First-principles data

compound  space group  functional  Re εr at 633 nm wavelength  imaginary part of the dielectric function at 633 nm
Cu3Ga  I4/mmm  DFT (r2SCAN)  -13  7.3
Ag2La2Pt15  R-3m  DFT (r2SCAN)  -6.7  20
AgAu3GaZn  P21/m  DFT (r2SCAN)  -20  17
Mn2PuSi2  I4/mmm  DFT (r2SCAN)  4.2  23
NbTe8Zr3  R-3m  r2SCAN+rVV10  2.5  5.0
AgCa2Sb  P4/mmm  r2SCAN+rVV10  -1.5  11
ScSn  Pnma  DFT (r2SCAN)  5.5  17
CaNi2Sn2  C2/m  DFT (r2SCAN)  -4.8  8.9
S3Sr4  R-3m  r2SCAN+rVV10  3.4  1.4
BiMg2Sn2  P21/m  r2SCAN+rVV10  -22  8.7
MnNiZr  Imma  DFT (r2SCAN)  -0.02  23
As3Sc10Si3  P-62m  DFT (r2SCAN)  4.7  15
BiMg4  I4/m  DFT (r2SCAN)  -22  25
Ga4La2PdPt3  P-4m2  DFT (r2SCAN)  -6.6  13
SmNiP  P63/mmc  DFT (r2SCAN)  0.43  11
CaRhSn  P-62m  DFT (r2SCAN)  -5.4  19
La2RuSn4  Amm2  DFT (r2SCAN)  3.0  19
ScTiCoRu  P4mm  DFT (r2SCAN)  12  22
Ga3MnRh2Ti3  P-62m  DFT (r2SCAN)  22  27
Ti4AsTe5  C2/m  DFT (r2SCAN)  2.3  11
Cu2PtTiZn  P21/m  DFT (r2SCAN)  0.22  25
Y2CrZnAs2O2  P-4m2  DFT (r2SCAN)  8.9  0.62
CuGa4PdSr2  Amm2  DFT (r2SCAN)  -4.5  11
CuGa3Ir4Y2  P-4m2  DFT (r2SCAN)  -1.7  21
Y6SbSe5  C2/m  r2SCAN+rVV10  -2.4  2.3
CaGePt  P21/c  DFT (r2SCAN)  -0.99  18
PdAu6Zn  I4/mmm  DFT (r2SCAN)  -7.1  10
Al12InMg16  I-43m  DFT (r2SCAN)  -41  25
Sc2Si4W3  P21/c  DFT (r2SCAN)  2.6  21
LaAg4Zn2  I4/mmm  DFT (r2SCAN)  -9.2  23
Ca3Mg7Rh4  C2/m  DFT (r2SCAN)  -9.2  16
NiPtAu  I4mm  DFT (r2SCAN)  -13  22